Simulation summary

When one CO molecule on freestanding 1H-MoS2 monolayer with a Mo-centred vacancy complex that removes all six bonded S (in its physisorption well) is calculated with r²SCAN+rVV10 (remark: the molecule can also react with the sheet), the O-C bond distance in the molecule is 1.136 angstrom, the maximum displacement of the membrane atoms is 0.00 angstrom and the net magnetic moment is 6 μ_B.